DFT results

- SnGe2Si (P-4m2, No. 115): r2SCAN meta-GGA energy of formation 0.07 eV per atom